First-principles data

We ran RPBE + defect scattering theory on a pair made of a vacancy on the molybdenum sublattice and a carbon interstitial defect in Al8Mo3 in C2/m (vacancy on the 4i Mo site, in a hole beside the vacant site, cell with β = 101°) (remark: not checked against measurements; only the initial slope, as a whole at.% may add far less; may not be converged with the cell's size) and found that its residual resistivity in the dilute limit (averaged over directions) is 11900 μΩ cm per at.%.
We ran PBEsol on HSE06 geometries on a pair made of an yttrium substitutional on zirconium and a chlorine substitutional on oxygen in monoclinic ZrO2 in P21/c (charge +1, spin 1/2, on the O site with 3 Zr at a mean 2.09 Å, about C1 symmetry, nucleus: Y with 6 O at 2.17 to 2.36 Å and 1 Cl at 2.74 Å, part of the defect, 3.76 Å from the atom with the most spin) (remark: this charge is never the stable one; the isotropic part lacks core polarization) and found that its isotropic ⁸⁹Y hyperfine coupling a is 0.33 MHz and its axial ⁸⁹Y hyperfine coupling b (A∥ = a + 2b) is -0.07 MHz.
We ran PBEsol on the band of the rock of CH3 bonded to Al (the higher in wavenumber of 2 such; one mode per cell) at the reacting site after the step Si-H* + AlMe3 → Si-AlMe2* + CH4 on H/Si(100)-(2×1) at 1 ML coverage (one H on each dimerized Si) (1.2 nm² surface cell) (remark: not checked against measurements; the product may have lower forms) and found that its infrared intensity (per cell, field normal to the surface) is 82 km/mol.
We ran r²SCAN+rVV10 on the band of the Ir-C stretch of CH3 bonded to Ir (one mode per cell) at the reacting site after the step Pt(MeCp)Me3 → Pt(MeCp)Me2* + Me* on bare (111)-oriented Ir (1.0 nm² surface cell) (remark: other bonds also changed, which the equation doesn't show; the product may have lower forms) and found that its mean length of the stretching bonds is 2.116 Å and its Cartesian force constant between the bond's two atoms (along the bond) is 8.0 eV/Å².